Computed values

CaCd2F8I6Si2 (P-3, No. 147) by r²SCAN => V/N 30.3 A^3/atom
Ge7HfSc2Te12 (C2/m, No. 12) by r2SCAN+rVV10 => V/N 28.6 A^3/atom
CFInN2 (Cmmm, No. 65) by r²SCAN => V/N 14.7 A^3/atom
CsS4Y3 (R-3m, No. 166) by r2SCAN+rVV10 => V/N 24.5 A^3/atom
Ag3Pt (P6_3/mmc, No. 194) by r²SCAN => V/N 16.7 A^3/atom
C41Si39 (P-42m, No. 111) by r²SCAN => V/N 10.2 A^3/atom
Ca5Ni4O24V6 (I4_122, No. 98) by r2SCAN+U+rVV10 => V/N 11.9 A^3/atom
tetragonal Ge3Nb5 by MS2 => V/N 16.4 A^3/atom
Cs3In6Rb3Sb4Te8 (P-1, No. 2) by r2SCAN+rVV10 => V/N 39.9 A^3/atom
Bi2S (P-3m1, No. 164) by r2SCAN+rVV10 => V/N 30.1 A^3/atom
Be7C4N14Si11 (Pmc2_1, No. 26) by HSE => V/N 8.8 A^3/atom
Ag12S18SnTi5 (P2_1, No. 4) by r2SCAN+rVV10 => V/N 18.9 A^3/atom